an O-vacancy–2F complex near the interface of an amorphous SiO₂ overlayer on monolayer MoS₂ (1.8 Å into the amorphous SiO2 from interface 1) was studied in HSE06+D3(BJ) (remark: one site in one model; includes a wider rearrangement of the stack; not checked against measurements), where its binding energy (positive if bound) relative to 2 free F atoms (Fermi level at the VBM of monolayer MoS2) equals 10.74 eV.
an O vacancy with added 2 F near the interface of orthorhombic HfO2(100) on amorphous SiO2 (0.7 Å into the orthorhombic HfO2 from interface 1) was studied in HISS (remark: one site in one model; includes a wider rearrangement of the stack; not checked against measurements), where its binding energy (positive if bound) relative to 2 free F atoms (charge +1 before and after) equals 9.02 eV and its binding energy (positive if bound) relative to 2 free F atoms (charge 0 before and after) equals 12.15 eV.